Simulation summary

formula; symmetry; functional; DOS near EF (about ±0.2 eV) [states/eV per atom]
titanium nickel germanide (TiNi₄Ge₅); P4/mmm, #123; DFT-PBEsol; 0.433